Simulation summary

Ni4TaP2 [P4_2/mnm]; r2SCAN; atomic volume 11.5 Å³/atom